First-principles data

compound	system	functional	remark	33 component of the piezoelectric stress tensor e [C/m2]	31 component of the piezoelectric stress tensor e [C/m2]	32 component of the piezoelectric stress tensor e [C/m2]	15 component of the piezoelectric stress tensor e [C/m2]	24 component of the piezoelectric stress tensor e [C/m2]
germanium-doped Hf$_{0.25}$Zr$_{0.75}$O$_{2}$ in the polar Pca2_1 phase, Ge on 6.25% of cation sites	fully relaxed (zero stress), one Zr$_{23}$Hf$_{7}$Ge$_{2}$O$_{64}$ SQS realization, single ferroelectric domain, Voigt axes 1 ∥ long lattice vector and 3 ∥ P counted from fluorite	r²SCAN	not checked against measurements	-1.77	-2.68	-1.92	-0.50	0.98